DFT results

We ran r²SCAN+rVV10 on the point defect Zn<sub>Ga</sub> in Ag<sub>2</sub>GaS<sub>4</sub>Sc (I-4) (1/5 substitution) and found that its substitutional energy is 1.2 eV.
We ran HSE06 on the point defect Al<sub>Cu</sub> in chalcopyrite CuGaS<sub>2</sub> (1/10 substitution) (remark: doubtful: it includes the strain energy of another functional's geometry) and found that its substitutional energy is 2.9 eV.
We ran TM on I substituting for S in Hf2S (P63/mmc) (1 in 8) (remark: doubtful: it includes the strain energy of another functional's geometry) and found that its substitutional energy is 3.7 eV.
We ran r2SCAN on the point defect C<sub>N</sub> (site 2 of 2) in NTaW (P31m) (1/9 substitution) and found that its substitutional energy is 0.5 eV.
We ran PBEsol on the point defect N<sub>O</sub> (site 1 of 3) in Mg<sub>5</sub>O<sub>6</sub>Zn (R32) (1/24 substitution) and found that its substitutional energy is 5.9 eV.
When S substituting for Se (site 1 of 2) in La6SnP2Se3 (P-1) (1 in 9) is calculated with HSE06 (remark: doubtful: it includes the strain energy of another functional's geometry), the substitutional energy is -0.2 eV.
We ran r2SCAN on the point defect Te<sub>Se</sub> in CsHSe (R3m) (1/16 substitution) and found that its substitutional energy is 0.5 eV.
We ran r²SCAN+SOC on the point defect Te<sub>As</sub> (next to 4 In) in As<sub>2</sub>Ga<sub>2</sub>In<sub>5</sub>P<sub>5</sub> (Imm2) (1/4 substitution) (remark: doubtful: it includes the strain energy of another functional's geometry) and found that its substitutional energy is 1.1 eV.